First-principles data

At the SevenNet-l3i5 (machine-learned potential) level, Hf6CuTeSe (P-6, #174) shows an E_f of -0.45 eV/atom.
At the DFT (PBEsol) level, SrZrSO6 (P312) shows an E_f of -2.27 eV/atom.
According to DFT (PBEsol), LiCu4S4 (P-3m1, #164) has an E_f of -0.43 eV/atom.
According to r2SCAN meta-GGA, Cu2In3Sn (Cmmm) has an E_f of 0.21 eV/atom.
According to PET-OMAD-S (machine-learned potential), SrZn3Ga (I4mm, #107) has an E_f of -0.30 eV/atom.
At the DFT-LDA level, Ta8Ru3In (P4/mmm, #123) (remark: doubtful: it includes the strain energy of another functional's geometry) shows an E_f of -0.09 eV/atom.
According to rSCAN, BaRu2BiP (I4mm, #107) (remark: doubtful: it includes the strain energy of another functional's geometry) has an E_f of -0.61 eV/atom.
At the RPA@r²SCAN level, YIr2GeP (I4mm, #107) shows an E_f of -0.86 eV/atom.
According to vdW-DF2, Mg2V3O8 (C2/m, #12) (remark: doubtful: it includes the strain energy of another functional's geometry) has an E_f of -2.82 eV/atom.
At the DFT (PBEsol) level, stannite CZGSe (I-42m, #121) (remark: doubtful: it includes the strain energy of another functional's geometry) shows an E_f of -0.25 eV/atom.
According to PET-OMAD-S (machine-learned potential), Au3Sc3S3Te2Se (Cm) has an E_f of -0.94 eV/atom.
According to HSE06 hybrid DFT, RbMgCuTe2 (I-4m2, #119) has an E_f of -0.90 eV/atom.
At the r2SCAN meta-GGA level, MnAu5 (Pmmn, #59) (remark: doubtful: it includes the strain energy of another functional's geometry) shows an E_f of -0.14 eV/atom.
At the r2SCAN meta-GGA level, RbCrS2O8 (P-3, #147) shows an E_f of -1.90 eV/atom.
At the r²SCAN-L level, Mo6AlSi (P4/mmm, #123) shows an E_f of 0.06 eV/atom.
According to RPA@r²SCAN, GeH4 (germanium tetrahydride) (P212121, #19) has an E_f of 0.11 eV/atom.